compound & case & functional & remark & Si 2p BE shift vs. the same atom without the defect [eV] \\
\hline
SiO2 on Si(001) & Si atom (bonded to 1 F at 1.58 Å and 3 O at 1.60 to 1.63 Å; bonded to the added F; 1.9 Å into the amorphous SiO2 from the interface) at a regular Si-Si bond with added 2 F (charge 0; 1.1 Å into the amorphous SiO2 from the interface) in a stack & HSE06 ΔSCF & atoms' shifts narrowly missed their lab check; one small model of the interface; atoms move off their sites; the frozen core made Si's shifts 12% too large in test molecules & 1.36 \\
nitrided SiO$_2$ on the (0001) and (000-1) faces of 4H-SiC & Si atom (bonded to 1 H at 1.71 Å and 3 C at 1.83 to 1.85 Å; bonded to the added H; 0.9 Å into the 4H-SiC from the interface at the Si face (0001) of 4H-SiC) at an O vacancy with added H (charge +1; 0.8 Å into the amorphous SiO2 from the interface at the Si face (0001) of 4H-SiC) in a stack & HSE06 ΔSCF & atoms' shifts narrowly missed their lab check; one small model of the interface; a lower structure may be missing; the frozen core made Si's shifts 12% too large in test molecules & 0.89 \\